First-principles data

[r²SCAN] Sr2YNi9 (space group R-3m): Y 4d electron count per atom (filled states) = 2.2, centre of gravity of the occupied Y 4d states with respect to the Fermi energy = -2.83 eV, Ni 3d electron count per atom (filled states) = 8.9, centre of gravity of the occupied Ni 3d states with respect to the Fermi energy = -1.80 eV
[r²SCAN] ZnVTeO6 (space group C2/c, monoclinic): Te 5p electron count per atom (filled states) = 1.2, centroid of the occupied Te 5p PDOS (E_VBM = 0) = -6.94 eV, O 2p electron count per atom (filled states) = 5.0, centroid of the occupied O 2p PDOS (E_VBM = 0) = -4.12 eV